Simulation summary

Task: estimate the r2SCAN result for ordered Ba0.5Ca0.5AuSb [C2/m].
Answer: volume per atom 28.2 Å^3/atom